Relaxed structures from a DFT study of Hf on In's site in InP (F-43m)

They can include metastable forms, forms that only their symmetry keeps from distorting, and reference structures, such as a clean host or a free molecule. Many lattices were held, and may come from another functional. Learned potentials proposed many of the starting structures, and made any amorphous part.

A supercell with the defect (1 Hf, 107 In and 108 P atoms, charge +1), relaxed in r2SCAN:
216
Lattice="0 0 17.7201 0 17.7203 0 -17.7203 0 0" pbc="T T T"
In -11.801 0 0
In -5.92 0 0
In -8.861 2.958 0
In -2.967 2.967 0.018
In -5.906 5.906 0.004
In 0 5.92 0
In -14.763 8.86 0
In -8.86 8.86 0
In -2.957 8.86 0
In -11.814 11.814 0.005
In 0 11.801 0
In -14.753 14.753 0.018
In -8.86 14.763 0
Hf -17.716 17.716 0.005
P -16.274 1.448 1.447
P -1.449 16.274 1.446
P -10.334 1.477 1.478
P -4.439 1.476 1.476
P -13.293 4.427 1.479
P -7.384 4.431 1.476
P -1.476 4.439 1.476
P -16.243 7.386 1.477
P -10.338 7.382 1.477
P -4.431 7.385 1.476
P -13.29 10.336 1.476
P -7.382 10.338 1.477
P -1.477 10.334 1.478
P -16.244 13.282 1.476
P -10.336 13.29 1.477
P -4.427 13.294 1.479
P -13.282 16.244 1.476
P -7.386 16.243 1.477
In -8.86 0 2.957
In -2.968 0.019 2.967
In -11.81 2.952 2.952
In -5.915 2.959 2.959
In -0.019 2.968 2.968
In -14.768 5.91 2.952
In -8.86 5.908 2.955
In -2.959 5.914 2.959
In -11.813 8.861 2.955
In -5.908 8.86 2.955
In 0 8.86 2.958
In -14.761 11.806 2.959
In -8.861 11.813 2.955
In -2.952 11.81 2.952
In -17.702 14.753 2.967
In -11.807 14.761 2.959
In -5.91 14.768 2.952
In -14.753 17.702 2.967
P -13.293 1.479 4.427
P -7.384 1.476 4.431
P -1.476 1.476 4.439
P -16.241 4.427 4.427
P -10.339 4.429 4.429
P -4.431 4.431 4.43
P -13.291 7.382 4.429
P -7.384 7.384 4.43
P -1.476 7.384 4.431
P -16.244 10.336 4.431
P -10.337 10.337 4.43
P -4.429 10.339 4.429
P -13.289 13.289 4.431
P -7.382 13.291 4.429
P -1.479 13.293 4.427
P -16.244 16.244 4.439
P -10.336 16.244 4.431
P -4.427 16.241 4.427
In -5.906 0.005 5.906
In 0 0 5.92
In -14.768 2.952 5.91
In -8.86 2.955 5.907
In -2.959 2.959 5.914
In -11.813 5.908 5.907
In -5.908 5.908 5.908
In -0.004 5.907 5.906
In -14.765 8.861 5.907
In -8.86 8.86 5.906
In -2.955 8.86 5.907
In -17.715 11.814 5.906
In -11.812 11.812 5.908
In -5.908 11.813 5.907
In -14.761 14.761 5.914
In -8.861 14.765 5.907
In -2.952 14.768 5.91
In -11.814 17.716 5.907
P -16.243 1.477 7.386
P -10.338 1.476 7.382
P -4.431 1.477 7.384
P -13.291 4.429 7.381
P -7.384 4.43 7.384
P -1.476 4.431 7.384
P -16.243 7.382 7.382
P -10.337 7.383 7.383
P -4.43 7.384 7.384
P -13.29 10.337 7.384
P -7.383 10.337 7.383
P -1.476 10.338 7.382
P -16.244 13.29 7.384
P -10.337 13.29 7.383
P -4.429 13.291 7.381
P -13.29 16.244 7.384
P -7.382 16.244 7.382
P -1.477 16.243 7.386
In -14.763 0 8.86
In -8.86 0 8.86
In -2.957 0 8.86
In -11.813 2.955 8.86
In -5.908 2.955 8.86
In 0 2.958 8.86
In -14.765 5.908 8.861
In -8.86 5.907 8.86
In -2.955 5.908 8.86
In -11.813 8.86 8.86
In -5.907 8.86 8.86
In 0 8.86 8.86
In -14.765 11.813 8.859
In -8.86 11.814 8.86
In -2.955 11.813 8.86
In -11.813 14.765 8.859
In -5.908 14.765 8.86
In 0 14.763 8.86
P -13.29 1.476 10.336
P -7.382 1.476 10.338
P -1.477 1.477 10.334
P -16.244 4.431 10.336
P -10.337 4.43 10.336
P -4.429 4.429 10.339
P -13.29 7.384 10.336
P -7.383 7.383 10.337
P -1.476 7.382 10.338
P -16.243 10.338 10.338
P -10.337 10.337 10.337
P -4.43 10.337 10.336
P -13.291 13.291 10.339
P -7.384 13.29 10.336
P -1.476 13.289 10.336
P -16.243 16.243 10.334
P -10.338 16.243 10.338
P -4.431 16.244 10.336
In -11.814 0.004 11.813
In 0 0 11.8
In -14.762 2.959 11.806
In -8.861 2.955 11.812
In -2.952 2.952 11.81
In -17.716 5.906 11.815
In -11.813 5.908 11.812
In -5.908 5.908 11.812
In -14.765 8.86 11.813
In -8.86 8.86 11.813
In -2.956 8.861 11.812
In -11.813 11.813 11.812
In -5.908 11.812 11.812
In -0.004 11.814 11.814
In -14.768 14.768 11.81
In -8.86 14.765 11.812
In -2.959 14.762 11.806
In -5.906 17.716 11.814
P -16.245 1.476 13.281
P -10.336 1.476 13.289
P -4.426 1.479 13.294
P -13.29 4.431 13.289
P -7.382 4.43 13.291
P -1.479 4.426 13.294
P -16.244 7.384 13.289
P -10.337 7.384 13.29
P -4.429 7.382 13.291
P -13.291 10.339 13.291
P -7.384 10.337 13.29
P -1.477 10.336 13.289
P -16.241 13.293 13.293
P -10.339 13.291 13.291
P -4.431 13.29 13.289
P -13.294 16.241 13.293
P -7.385 16.244 13.289
P -1.476 16.245 13.281
In -14.753 0.019 14.752
In -8.86 0 14.763
In -17.702 2.967 14.753
In -11.806 2.959 14.761
In -5.91 2.953 14.768
In -14.762 5.914 14.761
In -8.861 5.908 14.765
In -2.952 5.91 14.768
In -11.813 8.86 14.765
In -5.908 8.861 14.765
In 0 8.86 14.763
In -14.768 11.81 14.768
In -8.86 11.813 14.765
In -2.959 11.806 14.761
In -11.81 14.768 14.768
In -5.915 14.761 14.761
In -0.019 14.753 14.752
In -2.967 17.702 14.753
P -13.281 1.476 16.244
P -7.386 1.477 16.243
P -16.245 4.439 16.244
P -10.336 4.431 16.244
P -4.426 4.426 16.241
P -13.289 7.384 16.244
P -7.382 7.382 16.244
P -1.477 7.386 16.243
P -16.243 10.334 16.243
P -10.338 10.338 16.244
P -4.431 10.336 16.244
P -13.293 13.293 16.241
P -7.384 13.289 16.244
P -1.476 13.281 16.244
P -10.334 16.243 16.243
P -4.439 16.245 16.244
P -1.441 1.441 16.279
P -16.274 16.274 16.272
In -14.753 2.968 17.701
In -11.814 5.907 17.716
In -5.906 11.814 17.715
In -2.968 14.752 17.701
